Computed values

Calculations on manganese on the hafnium site in ordered Hf0.5Zr0.5O2 [Pc] (polar orthorhombic phase, Hf and Zr in alternate (001) planes, charge -2, spin 5/2, about C1 symmetry, nucleus: Mn with 6 O at 2.09 to 2.34 Å, part of the defect and with the most spin) with PBEsol on HSE06 geometries (remark: not checked against measurements; the sign means little, as η is near 1) yield a CQ(⁵⁵Mn) of -21.6 MHz. With DD-PBE0 on HSE06 geometries, we obtain for manganese on the titanium site in antiferrodistortive O3SrTi (charge -1, spin 2, about C1 symmetry, nucleus: Mn with 6 O at 1.92 to 2.10 Å, part of the defect and with the most spin) (remark: not checked against measurements; some of the distortion may be the host's own) a CQ(⁵⁵Mn) of -57.3 MHz. With PBEsol on HSE06 geometries, we obtain for the manganese–nitrogen complex (Mn_Ga–N_i) in wurtzite GaN (charge 0, spin 5/2, about C1 symmetry, nucleus: Mn with 5 N at 1.89 to 2.07 Å, part of the defect and with the most spin) (remark: not checked against measurements; a state with opposed spins is lower; not HSE06's ground state; the sign means little, as η is near 1) a CQ(⁵⁵Mn) of -29.2 MHz. With DD-PBE0 on HSE06 geometries, we obtain for manganese on the silicon site in zinc-blende Si0.5Ge0.5 (an ordered alloy, charge +1, spin 1, about Td symmetry, nucleus: Mn with 4 Ge at 2.51 Å, part of the defect and with the most spin) (remark: not checked against measurements; may be spin-contaminated) a CQ(⁵⁵Mn) of 0.00 MHz.